First-principles data

* hydroxylated monoclinic HfO2(-111), with 2.3 terminal OH and 2.3 bridging OH per nm², reaction Ru(dmbd)(CO)3 → Ru(dmbd)(CO)2* + CO (Ru(dmbd)(CO)3 = tricarbonyl(2,3-dimethylbutadiene)ruthenium), 1.31 nm² cell: r²SCAN+rVV10 length of the new Ru-O bond in the product 2.26 Å